r2SCAN ΔSCF on r2SCAN+rVV10 geometries gives a surface Ir atom (bonded to 9 Ir, and to Cl of the adsorbate; 1.2 Å below the adsorbate-free surface's top heavy atom; one of 2 alike) beside intact adsorbed SnCl4 on Ir(111), with a quarter layer of O in fcc hollows (2×2) (coverage 0.98 per nm²) (remark: its lab check passed, but had no case like this; at best metastable, as a reacted form is lower) a core-level Ir 4f7/2 binding energy (from the Fermi level, calibrated to one measured line) of 60.48 eV, a core-level Ir 4f7/2 binding-energy shift (relative to the substrate's own line) of -0.33 eV, an initial-state part of the Ir 4f7/2 shift (relative to the substrate's own line) of -0.40 eV and a final-state (screening) part of the Ir 4f7/2 shift (relative to the substrate's own line) of 0.07 eV.